We ran r2SCAN+rVV10 on a Pca2_1 HfO₂ (110) slab in vacuum (8 cation layers) (polar axis c, with 2 H2O taken up on each face per 36 Å² cell) (remark: not checked against measurements) and found that its energy relative to the bulk monoclinic (P21/c) phase and free H2O at 0 K is 106.2 meV per cation and its energy of the crystal that it was cut from relative to the bulk monoclinic (P21/c) phase is 44.8 meV per cation.
When an isolated slab with 5 metal-atom layers built from bulk P21/c ZrO₂ in the (111) orientation (with 1 H2O taken up on each face per 49 Å² cell) is calculated with PBEsol on r2SCAN+rVV10 geometries (remark: not checked against measurements), the energy relative to the bulk monoclinic (P21/c) phase and free H2O at 0 K is 238.6 meV per cation.
We ran one-shot HSE06 on r2SCAN+rVV10 orbitals and geometries on a free-standing (100) slab of antipolar orthorhombic (Pbca) Hf₀.₅Zr₀.₅O₂ with 6 cation layers (indexed on a 10.0 × 5.2 × 5.1 Å cell, Hf and Zr in alternate planes, with 3 H2O taken up on each face per 27 Å² cell) (remark: not checked against measurements) and found that its energy relative to the bulk monoclinic (P21/c) phase and free H2O at 0 K is -26.3 meV per cation and its energy of the crystal that it was cut from relative to the bulk monoclinic (P21/c) phase is 54.8 meV per cation.